DFT results

compound, space group, system, functional, remark, result
erbium cobalt carbide ErCoC, P4_2/mmc, -, r2SCAN, -, rigidity modulus 70 GPa; Young modulus 180 GPa
YNi5B2, Immm, -, "Meep, on r2SCAN", -, extinction ratio of the wire-grid polariser at a wavelength of 365 nm 24.5 dB; pass-axis transmittance of the wire grid at 365 nm 66 %
AuIn3O6, P-1, -, r2SCAN, -, rigidity modulus 62 GPa; Young modulus 166 GPa
holmium aluminum silicide Ho2Al3Si2, C2/m, (311) surface plane, r2SCAN, -, γ_surf 1.19 J/m^2
Dy2Fe14Al3 intermetallic, R3m, -, r2SCAN, 4f moments left out, largest atomic magnetic moment 2.94 Bohr magnetons; spontaneous magnetization 1.49 T; magnitude of the spin polarisation of the Fermi-level density of states 42 %; magnetic energy difference ΔE = E_other − E_FM (lowest-energy other order) 74 meV per magnetic atom
scandium zirconium nitride Sc4ZrN4, C2/m, -, r2SCAN, -, formation enthalpy -1.93 eV atom⁻¹
strontium vanadium oxide SrV3O8, C2/m, -, r2SCAN+U, -, rigidity modulus 36 GPa; Young modulus 90 GPa
Nb3Al2 intermetallic, P4/mbm, -, r2SCAN+rVV10, -, crystal density 6.50 g cm⁻³; energy relative to competing phases 39 meV atom⁻¹; atomization energy per atom 5.89 eV atom⁻¹; N(E_F) 0.36 per eV per atom
hafnium nickel arsenide Hf2Ni3As3, Pnma, "(001) surface plane, no spin", r2SCAN, -, γ_surf 1.20 J/m^2
V8Sn intermetallic, R-3, -, PBEsol, -, magnetic moment per atom 0.00 μ_B/atom
Zn(N3)2, C2, (110) surface plane, r2SCAN, may be polar, γ_surf 0.38 J/m^2
MgCdZn2Se4, I-42m, -, Boltzmann equation in r2SCAN+rVV10, -, "off-diagonal fraction κ_OD/κ_L at 300 K (BTE, r2SCAN) 1.52 %; κ_ph anisotropy ratio (max/min, 300 K, r2SCAN-BTE) 1.11; smallest eigenvalue of the κ_L tensor at 300 K (r2SCAN-BTE) 6.58 W/m-K; mean relative phonon linewidth at 300 K (dispersion-corrected r2SCAN) 1.1 %; average κ_L at 300 K (BTE, r2SCAN) 7.07 W/m-K"
yttrium silver telluride Y5AgTe4, I4/m, -, r2SCAN+rVV10, -, rigidity modulus 34 GPa; Young modulus 86 GPa
BaGa2SiSe6, P1, -, "AMSET without the carriers' screening of phonons (r2SCAN's bands fitted to HSE06's, with spin-orbit coupling)", -, "POP share of the total electron scattering rate at 600 K (pure crystal) 95 %; n-type power factor anisotropy at 600 K (AMSET, best-axis peak over worst-axis value at the same doping) 2.5; peak n-type thermoelectric power factor S²σ at 600 K along the most favorable axis, from AMSET 9.7 μW/(cm K²); σ (AMSET, n_e = 10¹⁹ cm⁻³, T = 600 K) 17 S/cm; electron mobility at n = 10¹⁹ cm⁻³ and 600 K (AMSET) 11 cm² V⁻¹ s⁻¹"
tantalum vanadium carbide TaVC, P2/m, -, r2SCAN+rVV10, -, crystal density 11.03 g cm⁻³; energy relative to competing phases 34 meV atom⁻¹; atomization energy per atom 7.61 eV atom⁻¹; N(E_F) 0.33 per eV per atom
hexagonal Al4SiC4, -, -, HSE06, -, formation enthalpy -0.15 eV atom⁻¹
Fe13Pt3 intermetallic, Pm-3m, -, r2SCAN, -, crystal density 10.74 g cm⁻³; energy relative to competing phases 9 meV atom⁻¹; atomization energy per atom 5.02 eV atom⁻¹; N(E_F) 0.46 per eV per atom
takedaite (Ca3(BO3)2), -, -, r2SCAN, -, r2SCAN Boltzmann-transport lattice thermal conductivity κ_l along the best-conducting direction at 300 K 2.12 W/m-K
CuAu-I GaAlAs2, -, -, "HSE06 with spin-orbit coupling where it matters, averaged at 300 K, over all directions", -, avg. m_h* at the HSE06 level 0.47 m_0
Eu2AsCl, R-3m, -, r2SCAN, -, largest atomic magnetic moment 6.83 Bohr magnetons; spontaneous magnetization 1.43 T; magnetic energy difference ΔE = E_other − E_FM (lowest-energy other order) 13 meV per magnetic atom
YMn4Ga4Al4 intermetallic, I4/mmm, "double counting: fixed, kelvin: 600, wavelength: 633", r2SCAN+DMFT at 600 K with a fixed double counting, -, "DMFT-calculated reflectivity R at λ = 633 nm 51 %; DMFT absorption coefficient at 633 nm 57.4 per μm; optical spectral weight ratio SW_DMFT/SW_band (0.5 eV cutoff) 83 %; α_sol (flat metal surface, DMFT) 45 %; DMFT luminous transmittance of a 10 nm thick metallic film 24 %"
Nd2Rh3Pb5 intermetallic, Cmc2_1, gap: HSE06, "Meep, on r2SCAN", -, best focus (BF) difference between two pitches on the photomask 12.3 nm; dense L/S contrast of the mask 92.3 %
BaLaCuTe3, Pnma, -, r2SCAN, -, r2SCAN electronic dielectric constant 7.58
strontium rhodium oxide Sr3Rh2O7, I4/mmm, -, "r2SCAN, from the optical spectrum", -, free-carrier plasma energy 2.99 eV